r²SCAN run on HfCoAl5 in P4/mmm finished: ab-plane electron-phonon resistivity at room temperature = 8.417 μΩ cm, ρph(300 K) along c = 17.57 μΩ cm, λe-ph = 0.223, electronic mean free path at room temperature = 15.39 nm